Calculated properties

| Formula | Space group | System | Theory | Remark | Electronic density of states near the Fermi level (within about 0.2 eV) [states/eV per atom] | Near-EF spin polarization [%] |
|---|---|---|---|---|---|---|
| cubic manganese disulfide(001) surface | Pa-3, no. 205 | 5.5 Å thick film | DFT (LDA) | doubtful | 0.270 | -88.94 |